Q: What does r²SCAN give for SrAu4ZnIn (I-4m2)?
A: The ρλ product along the least favorable axis is 16.0 ×10⁻¹⁶ Ω m².

Task: estimate the r²SCAN result for Gd3Ir (Pnma).
Answer: formation energy -0.54 eV per atom

Task: estimate the r2SCAN+rVV10 result for SbAs3Te6 (P2_1/m).
Answer: 4p orbital population per As atom (occupied states) 3.0, centre of gravity of the occupied As 4p states with respect to the top of the valence band -3.97 eV, 5s orbital population per Te atom (occupied states) 1.9, centre of gravity of the occupied Te 5s states with respect to the top of the valence band -11.02 eV, 5p orbital population per Te atom (occupied states) 4.1 and centre of gravity of the occupied Te 5p states with respect to the top of the valence band -2.62 eV

Task: estimate the r²SCAN result for Ir19La5P12 (P-62m).
Answer: ρλ product along the least favorable axis 141 ×10⁻¹⁶ Ω m²

Task: estimate the HSE06 result for Sr3ScP3 (P21/c).
Answer: calculated minimum vertical gap between the valence and conduction bands 2.36 eV and calculated SOC-corrected band gap 2.35 eV

Task: estimate the r2SCAN+U result for FeBi12O20 (I222).
Answer: incompressibility 60 GPa

Q: What does r2SCAN+U give for Ag3NiCl6 (R-3)?
A: The average QTAIM charge of Ag is 0.73 e, the average QTAIM charge of Ni is 1.18 e and the average QTAIM charge of Cl is -0.56 e.

Task: estimate the r2SCAN+rVV10 result for ScPuBr4 (P-1).
Answer: maximum spin moment within an atomic sphere 5.33 Bohr magnetons

Q: What does r²SCAN give for Y3O8Se2Cl (Pnma)?
A: The average QTAIM charge of Y is 2.28 e, the average QTAIM charge of Se is 2.08 e, the average QTAIM charge of Cl is -0.79 e and the average QTAIM charge of O is -1.27 e.

Task: estimate the r2SCAN+rVV10 result for K2AuCl4 (P4/mmm).
Answer: Vzz at the K nucleus -0.086 ×10²¹ V/m², K-site field-gradient asymmetry parameter 0.62, K quadrupolar coupling constant CQ (absolute value) 0.125 MHz, highest-frequency K NQR line 0.067 MHz, Vzz at the Cl nucleus 16.6 ×10²¹ V/m² and Cl-site field-gradient asymmetry parameter 0.05

Q: What does r2SCAN+rVV10 give for Sr2GaTeSe5 (Cmc21)?
A: The average QTAIM charge of Sr is 1.53 e, the average QTAIM charge of Ga is 1.00 e, the average QTAIM charge of Te is 0.66 e and the average QTAIM charge of Se is -0.94 e.

Task: estimate the r2SCAN+rVV10 result for Tl4S3 (P2_1/c).
Answer: incompressibility 28 GPa